DFT results

reaction MoO(Cp)* → Mo(Cp)* + O* on Mo(321) by rev-vdW-DF2 (remark: this method puts whole depositions too far uphill) => reaction energy (each species adsorbed separately) -0.03 eV
dissociation of Si(CH3)3(OC(CH3)(CHC(CH3)(O)))* into Si(CH3)2(OC(CH3)(CHC(CH3)(O)))* and CH3* on Ru(0001) by r2SCAN+rVV10//rev-vdW-DF2 (remark: not checked against measurements) => reaction energy (each species adsorbed separately) -0.86 eV
elementary step cyclo[CH2CH2CHCHCH2CHCHCH]* → cyclo[CCH2CH2CHCHCH2CHCH]* + H* on the Rh(211) surface by rev-vdW-DF2 (remark: not checked against measurements) => reaction energy (each species adsorbed separately) -0.28 eV
amorphous SiO2 surface with 1.4 free OH/nm², etch step (*O)3Si(OH) + H2O(g) → (*O)2Si(OH)2 + *OH (H2O breaking the Si-O back bond), four-coordinate Si site, Si-O = 1.62/1.64/1.64/1.66 Å in the initial state, 1.66 Å bond dissociates, 1.45 nm² periodic cell by HSE06-D3(BJ)//r2SCAN+rVV10 with a ωB97M-V cluster correction (remark: not checked against measurements; one patch of a glass that a learned potential made; one site of one small amorphous model; other bonds change too; the surface is metastable, as it has a lower form) => reaction energy (from the separated reactants to the product) -1.91 eV